Computed values

| Crystal | System | Theory | Remark | ⁶⁷Zn quadrupolar coupling constant C_Q [MHz] |
|---|---|---|---|---|
| low-density amorphous structure of InGaZnO<sub>4</sub> at 5.24 grams per cubic centimetre | Zn atom (bonded to 4 O at 1.95 to 2.03 Å), defect-free, quenched sample 5 | r²SCAN with semicore states | such values missed their lab check; a learned potential made the glass | -13.9 |